Computed values

* Si(111) with each topmost Si atom capped by a single H, band of the antisymmetric C-H stretch of CH3 bonded to N (6 modes per cell) at the reacting site after the step Si-H* + Hf(NEtMe)4 → Si-Hf(NEtMe)3* + HNEtMe, supercell cross-section 1.2 nm²: PBEsol (remark: not checked against measurements; the product may have lower forms; rough, from few k-points) per-cell infrared absorption intensity summed over x and y in the surface plane 190 km/mol